Within r²SCAN, S_P (site 2 of 2) in AsIn₆NP₄ in No. 146 (1 in 8) is found to have a computed E_LUMO − E_HOMO of 0.000 eV.
Within LDA, Cu3N in Pm-3m is found to have a computed E_LUMO − E_HOMO of 0.146 eV and a computed width of the largest electronic gap close to EF of 1.110 eV. As measured, Cu3N (Pm-3m) has a band gap of 1.75 eV.
A neutral As-on-Ga antisite (site 1 of 3) in InGa3Al4As8 in Pm (32-atom cell) was studied in HSE, where its computed E_LUMO − E_HOMO equals 0.158 eV.
Within HSE, neutral Va_Pt (site 2 of 2) in Pt₂S₈SnTi in No. 156 (36-atom cell) is found to have a computed E_LUMO − E_HOMO of 0.000 eV, a total spin moment ms of the cell of 2 μ_B and a highest spin magnetic moment among all atomic sites of 0.406 μ_B.
Lu substituting for Ba in Ruddlesden-Popper Ba2ZrO4 in I4/mmm (1 in 10) was studied in HSE, where its computed E_LUMO − E_HOMO equals 0.000 eV.
Ga_Sn in BaCu₂Se₄Sn in No. 40 (1 in 4) was studied in HSE (remark: doubtful: a missing or small moment may come from starting with too little spin, or none), where its computed E_LUMO − E_HOMO equals 0.000 eV.
Si substituting for N (site 1 of 3) in Ba5CrN5 in C2/m (1 in 20) was studied in WC, where its computed E_LUMO − E_HOMO equals 0.000 eV.
Within HSE03, neutral Va_As (site 2 of 5) in ordered InP₀.₃₇₅As₀.₆₂₅ in No. 156 (48-atom cell) is found to have a computed E_LUMO − E_HOMO of 0.000 eV and a highest spin magnetic moment among all atomic sites of 0.076 μ_B.
Within r2SCAN+D3(BJ), neutral Va_P (next to 1 P) in ordered In₀.₅Ga₀.₅P in No. 166 (32-atom cell) is found to have a computed E_LUMO − E_HOMO of 0.000 eV.
As_Si in B20 FeSi (1 in 16) was studied in GGA-PBEsol, where its computed E_LUMO − E_HOMO equals 0.000 eV.
Pt substituting for Al in chalcopyrite AgAlS2 in I-42d (1 in 10) was studied in RS-DDH, where its computed E_LUMO − E_HOMO equals 1.386 eV, its total spin moment ms of the cell equals 3 μ_B and its highest spin magnetic moment among all atomic sites equals 1.225 μ_B.
Within HSE06+D3(BJ), Lu_Hf (site 3 of 4) in ordered HfS₀.₂₅Se₀.₇₅Te in No. 6 (1 in 8) is found to have a computed E_LUMO − E_HOMO of 0.000 eV.
Si_As (site 4 of 4) in ordered In₀.₈₇₅Ga₀.₁₂₅As in No. 3 (1 in 16) was studied in MS0, where its computed E_LUMO − E_HOMO equals 0.000 eV.
Fe substituting for Pb in α-PbO2 in Pbcn (6.25% Fe) was studied in HSE (remark: doubtful: the moment doesn't fit the electron count, so bands are partly filled on this k-mesh), where its computed E_LUMO − E_HOMO equals 0.000 eV, its total spin moment ms of the cell equals 2.25 μ_B and its highest spin magnetic moment among all atomic sites equals 2.080 μ_B.
A vanadium substitutional on Ti in ordered BaZr₀.₅Ti₀.₅O₃ in No. 225 (1 in 4) was studied in HSE, where its computed E_LUMO − E_HOMO equals 2.390 eV, its total spin moment ms of the cell equals 1 μ_B and its highest spin magnetic moment among all atomic sites equals 0.957 μ_B.
Within HISS, Re_V in α-Cu₃O₈V₂ (1 in 4) is found to have a computed E_LUMO − E_HOMO of 0.849 eV, a total spin moment ms of the cell of 4 μ_B and a highest spin magnetic moment among all atomic sites of 0.807 μ_B.